At the MACE-MPA-0 (machine-learned potential) level, a sheet of Cr2ICl2Br3 (remark: doubtful: the cell and its end members may not have kept one structure) shows a mixing energy relative to isostructural Cr2Cl3Br3 and Cr2I3Br3 sheets of 2.620 meV/atom.